Simulation summary

## RhSb2 [P2_1/c]
r²SCAN results
magnetization M: 0.0 μ_B/atom

## MgIr3B2 [P6_222]
r²SCAN results
E_f: -0.4 eV atom⁻¹